First-principles data

With the study of adsorption in HSE06 (starting from r²SCAN's structures), we obtain for a rhombohedral Au6Pd(10-17) slab (No. 166) an adsorption energy E_ads of H at the HSE06 level of -0.094 eV.

Calculations on an orthorhombic ZrAsS(011) slab (No. 71) with the study of adsorption in HSE06 (starting from r²SCAN+rVV10's structures) yield an adsorption energy E_ads of H at the HSE06 level of 0.42 eV.

With the study of adsorption in HSE06 (starting from r²SCAN's structures), we obtain for a tetragonal Ir3Ti2Li(001) slab (No. 123) (remark: on one of two sides that nearly tie) an adsorption energy E_ads of H at the HSE06 level of -1.146 eV.